First-principles data

1. KAlF₄ (100) surface (I-4m2), d_slab = 11.0 Å: r2SCAN+rVV10 computed band-gap energy 7.36 eV
2. PtPdSe₂S₂ (P2₁/c), neutral antisite Se on the S sublattice (Se_S), 24-atom supercell, referenced to the pure elements: GGA-PBE (remark: doubtful: it includes the strain energy of another functional's geometry) defect formation energy 0.12 eV
3. ordered Li₉Si₁.₅Ge₂.₅ (P3m1): r²SCAN DOS near E_F (about ±0.4 eV) 0.195 states/eV per atom
4. Cd₄ZnSe₄S (Cm): GGA-PBEsol mass density 5.507 g/cm^3, average nearest-neighbour interatomic distance 2.521 Å, a 13.93 Å, b-axis lattice constant 4.170 Å, c lattice constant 10.30 Å, lattice angle β of the conventional cell 119.5 °